RPBE predicts that a single Fe adatom on the Pt(111) surface (unreacted with the surface) (remark: the same calculation in r2SCAN+rVV10 missed its lab check) has an Eb = E_slab + E_atom − E_slab+atom of 3.90 eV. rev-vdW-DF2 gives a single Nb adatom on monolayer 1T-SnS2 (including any reaction with the surface) (remark: the same calculation in r2SCAN+rVV10 missed its lab check; it reacts with the surface, and a lower structure may well be missing; the program warned about an electronic state) an Eb = E_slab + E_atom − E_slab+atom of 6.72 eV. RPBE predicts that a single Re atom adsorbed on clean WC(0001) with W as the outermost layer (unreacted with the surface) (remark: the same calculation in r2SCAN+rVV10 missed its lab check) has an Eb = E_slab + E_atom − E_slab+atom of 5.61 eV. GGA-PBEsol gives a single Co adatom on bare hexagonal La2O3(0001) (unreacted with the surface) (remark: the same calculation in r2SCAN+rVV10 missed its lab check) an Eb = E_slab + E_atom − E_slab+atom of 1.73 eV.